{"formula": "Si", "case": "Ge substitutional next to the Cr interstitial (Ge_Si–Crᵢ), charge +1, spin 5/2, about C2v symmetry, nucleus: Cr with 9 Si at 2.47 to 2.76 Å and 1 Ge at 2.78 Å, part of the defect and with the most spin", "xc": "r2SCAN on HSE06 geometries", "remark": "transition-metal guests' couplings missed their lab check; the orbital term is left out, and may be large; in a test radical the isotropic part was over 25% off the all-electron value", "isotropic ⁵³Cr hyperfine coupling a [MHz]": 8.06, "axial ⁵³Cr hyperfine coupling b (A∥ = a + 2b) [MHz]": -0.07}
{"formula": "bixbyite In₂O₃", "case": "substitutional Cr on the In site (Cr_In), charge 0, spin 3/2, on the In site with 6 O at a mean 2.18 Å, about S6 symmetry, nucleus: Cr with 6 O at 2.05 Å, part of the defect and with the most spin", "xc": "PBEsol on HSE06 geometries", "remark": "transition-metal guests' couplings missed their lab check; the orbital term is left out, and may be large", "isotropic ⁵³Cr hyperfine coupling a [MHz]": 22.6, "axial ⁵³Cr hyperfine coupling b (A∥ = a + 2b) [MHz]": -0.60}